DFT-PBEsol run on Al3AsIn2P4 (R3m), (0001) biaxial strain, ε∥ = +1.6%, ε⊥ = 0 finished: calculated E_gap = 0.90 eV
DFT-HSE06 run on ordered GaP0.5Sb0.5 (P3m1) finished: calculated E_gap = 0.00 eV
DFT-PBEsol run on CrF6Hf (I4/mmm), antiferromagnetic order between adjacent (110) planes finished: calculated E_gap = 0.35 eV
HSE03 run on potassium nickel trichloride (Pm-3m), at the lattice parameters of KHgCl3 finished: calculated E_gap = 2.37 eV